Computed values

PET-OMAD-S+D3(BJ) (machine-learned potential) run on Cd3Hg3S4Se2 in P3m1, No. 156 finished: formation energy = -0.40 eV/atom
PBEsol run on Ag4Au2TaNbSe7S in Pm finished: formation energy = -0.37 eV/atom
SCAN run on ordered Mg0.5Cd0.5O in R3m, No. 160 finished: formation energy = -2.01 eV/atom
optB86b-vdW run on TaCuAl in P4/nmm finished: formation energy = -0.05 eV/atom
rVV10 run on C40 NbSi2 in P6222 finished: formation energy = -0.41 eV/atom; vs measured: formation enthalpy = -138.1 kJ/mol (hexagonal, 298 K)
LDA run on Cr2MoN4V in P3m1, No. 156 (remark: doubtful: it includes the strain energy of another functional's geometry) finished: formation energy = -1.02 eV/atom
LDA run on As6Bi2Sn3 in R3m, No. 160 (remark: doubtful: it includes the strain energy of another functional's geometry) finished: formation energy = -0.02 eV/atom
HSE06 run on HfMgN2 in P3m1, No. 156 finished: formation energy = -1.43 eV/atom
r2SCAN run on NiSbZr2 in Amm2, No. 38 finished: formation energy = -0.60 eV/atom
r2SCAN run on LaHgHfAs3 in P21/m finished: formation energy = -0.94 eV/atom
HSE06 run on HgMn4SeTe4 in I-4, No. 82 (remark: not the ground state) finished: formation energy = -0.68 eV/atom
HSE06 run on Al3GaInP5 in Imm2, No. 44 finished: formation energy = -0.60 eV/atom